First-principles data

SOGGA run on Ni2HfGe2 (I4/mmm, no. 139) finished: resistivity times mean free path, ρλ (along c) = 7.718 10⁻¹⁶ Ω m²
DFT-PBEsol run on NbZn2Al3 (P4/mmm, no. 123) finished: resistivity times mean free path, ρλ (along c) = 13.11 10⁻¹⁶ Ω m²